Calculated properties

DFT (PBEsol) predicts that B2 IrAl (Pm-3m) (-2.25% uniaxial strain along [001]) has a DOS within ~0.2 eV of EF of 0.375 states/eV per atom, a ⟨vF⟩ of 3.101 10⁵ m/s, a strain energy Es of 6.484 meV/atom and an applied uniaxial stress (σ > 0 for tension) of -7.146 GPa.
HISS predicts that Hf2OS (P63/mmc, hexagonal) (on the lattice of Hf2CS) has a DOS within ~0.2 eV of EF of 0.609 states/eV per atom.
rVV10 gives Ni4TeS3 (Pm) (on the lattice of Be4TeS3) a DOS within ~0.2 eV of EF of 0.822 states/eV per atom.
r2SCAN meta-GGA gives In2Ga3Sb5 (R3m) a DOS within ~0.2 eV of EF of 0.024 states/eV per atom.
HSE12+SOC gives SnNi4Zr (F-43m, cubic) a DOS within ~0.2 eV of EF of 0.599 states/eV per atom.
DFT-LDA gives CrB-type WB (+2.4% uniaxial strain along [010], other dimensions held) a DOS within ~0.2 eV of EF of 0.426 states/eV per atom and a ⟨vF⟩ of 6.415 10⁵ m/s.
DFT (PBEsol) gives WNbMo4 (P-3m1) (remark: doubtful) a DOS within ~0.2 eV of EF of 0.522 states/eV per atom.
DFT (PBEsol) gives Al7AgCa2 (P-4m2, tetragonal) a DOS within ~0.2 eV of EF of 0.203 states/eV per atom, a G_Hill of 37.64 GPa, a Hill-averaged Young's modulus of 94.32 GPa, an elastic constant C11 of 101.5 GPa, an elastic constant C12 of 36.33 GPa and an elastic constant C13 of 40.42 GPa.
r2SCAN meta-GGA gives 4H-Ag (P63/mmc) a DOS within ~0.2 eV of EF of 0.266 states/eV per atom and a ⟨vF⟩ of 14.21 10⁵ m/s.
DFT (PBEsol) gives Ta2Nb (I4/mmm) a DOS within ~0.2 eV of EF of 1.342 states/eV per atom, a ⟨vF⟩ of 5.059 10⁵ m/s, a G_Hill of 58.75 GPa, a Hill-averaged Young's modulus of 160.5 GPa, an elastic constant C11 of 285.5 GPa and an elastic constant C12 of 152.3 GPa.
HSE06 hybrid DFT predicts that LaNi2Sn (R-3m) has a DOS within ~0.2 eV of EF of 0.683 states/eV per atom and a ⟨vF⟩ of 4.350 10⁵ m/s.
TASK gives GaMg3N3 (P4/mmm, tetragonal) a DOS within ~0.2 eV of EF of 0.258 states/eV per atom.
r2SCAN meta-GGA predicts that HfZrC (Pmn21) (on the lattice of HfTiC) has a DOS within ~0.2 eV of EF of 0.578 states/eV per atom and a mean ρ0 × λ over crystal directions of 11.68 10⁻¹⁶ Ω m².
MS2 predicts that CsCl-type RuSi (Pm-3m) (-3.6% uniaxial strain along [111], other dimensions held) has a DOS within ~0.2 eV of EF of 0.101 states/eV per atom.
vdW-DF-cx gives Co5Si (Cmmm, orthorhombic) a DOS within ~0.2 eV of EF of 1.286 states/eV per atom, a spin polarisation near the Fermi level of -26.73 % and a max. atomic spin moment ms of 1.203 μ_B.
HSE06+D3(BJ) predicts that 2H-NbS2 (P63/mmc, hexagonal) (+4.5% shear strain between [1-100] and [0001]) has a DOS within ~0.2 eV of EF of 0.710 states/eV per atom, a strain energy Es of 3.003 meV/atom and a τ_shear of 1.155 GPa.
WC predicts that CuFeO (P4/nmm, tetragonal) (remark: not the ground state) has a DOS within ~0.2 eV of EF of 0.653 states/eV per atom, a spin polarisation near the Fermi level of -33.37 % and a max. atomic spin moment ms of 2.831 μ_B.
rSCAN predicts that Ti4Al3 (I4/mmm) (on the lattice of V4Al3) has a DOS within ~0.2 eV of EF of 1.085 states/eV per atom.
DFT (PBEsol) predicts that Sr3BaAsGe3 (Pmm2, orthorhombic) has a DOS within ~0.2 eV of EF of 0.616 states/eV per atom, a G_Hill of 24.59 GPa, a Hill-averaged Young's modulus of 60.75 GPa, a νH of 0.235, a longitudinal sound speed in the polycrystalline material of 3.761 km s⁻¹ and a S-wave velocity of the polycrystalline material of 2.213 km s⁻¹.
r2SCAN meta-GGA predicts that Al3Cu2La (P6/mmm, hexagonal) has a DOS within ~0.2 eV of EF of 0.276 states/eV per atom.
rVV10 gives NbW2S4Te2 (Cm) a DOS within ~0.2 eV of EF of 0.423 states/eV per atom, a G_Hill of 30.03 GPa, a Hill-averaged Young's modulus of 74.70 GPa and a νH of 0.244.
r2SCAN+D3(BJ) predicts that GaNbSc (P4/nmm, tetragonal) has a DOS within ~0.2 eV of EF of 0.463 states/eV per atom.
r2SCAN meta-GGA gives Heusler GaCo2Hf (-1% uniaxial strain along [111]) a DOS within ~0.2 eV of EF of 0.326 states/eV per atom, a ⟨vF⟩ of 4.456 10⁵ m/s, a spin polarisation near the Fermi level of 77.23 %, a max. atomic spin moment ms of 0.753 μ_B, a strain energy Es of 1.120 meV/atom and an applied uniaxial stress (σ > 0 for tension) of -2.752 GPa.
MS2 predicts that Pt3Hf5 (P-4m2, tetragonal) (+1% uniaxial strain along [001]) has a DOS within ~0.2 eV of EF of 0.723 states/eV per atom.